compound  space group  case  functional  result
ScPd2Sb  Immm, #71  -  HSE  theoretical VBM–CBM gap 0.00 eV
CrTi2SiC4  P3m1, #156  -  GGA-PBEsol  average volume per atom 11.6 Å³/atom
V3W2Al  P4/mmm, #123  -  r²SCAN  average volume per atom 14.4 Å³/atom
Pb2GeS3  Amm2  -  SevenNet-0 (machine-learned potential)  formation energy per atom -0.40 eV atom⁻¹
Co2Sn3  C2/m  -  LDA  DOS within ~0.4 eV of EF 0.701 states/eV per atom
V5Pd  C2/m, #12  -2.25% (001) biaxial strain  r²SCAN  theoretical VBM–CBM gap 0.00 eV
ordered Ga0.2Al0.8P0.2Sb0.8  R3m, #160  -  MACE-MPA-0 (machine-learned potential)  lowest q = 0 optical phonon frequency ν_opt (minus sign if imaginary) 36.58 1/cm
TaNbInB  P-3m1, #164  -  r²SCAN  lowest q = 0 optical phonon frequency ν_opt (minus sign if imaginary) 63.28 1/cm